Simulation summary

crystal; symmetry; case; theory; result
niccolite (NiAs); -; +1.5% uniaxial strain along [0001], other dimensions held; CHGNet 0.3.0 (machine-learned potential); "E_strain 1.638 meV per atom; uniaxial tensile stress (negative in compression) 2.361 GPa"
hexagonal ZnS; -; -3% uniaxial strain along [0001], other dimensions held; Stillinger-Weber (force field); "E_strain 7.951 meV per atom; uniaxial tensile stress (negative in compression) -4.986 GPa"
Ruddlesden-Popper Sr₂TiO₄; -; -1% uniaxial strain along [001]; rigid-ion Morse (force field); "E_strain 0.649 meV per atom; uniaxial tensile stress (negative in compression) -1.513 GPa"
BaCu2S2; I4/mmm; +3% biaxial strain in the (001) plane, other dimensions held; PET-OMat-S+D3(BJ) (machine-learned potential); "E_strain 16.99 meV per atom; average in-plane stress (tensile positive) 4.508 GPa"
GeSi3; P3m1; +0.8% biaxial strain in the (0001) plane; PET-OMat-S (machine-learned potential); "E_strain 1.565 meV per atom; average in-plane stress (tensile positive) 1.469 GPa"
wurtzite GaN; P6₃mc; -1.5% biaxial strain in the (0001) plane; AM05; "E_strain 7.199 meV per atom; average in-plane stress (tensile positive) -6.773 GPa"
ordered AlP₀.₅As₀.₅; P3m1; +3.6% biaxial strain in the (0001) plane, other dimensions held; GGA-PBEsol; "E_strain 31.43 meV per atom; average in-plane stress (tensile positive) 6.013 GPa"
GaAlN2; P3m1; +3% biaxial strain in the (0001) plane; GGA-PBEsol; "E_strain 25.28 meV per atom; average in-plane stress (tensile positive) 11.89 GPa"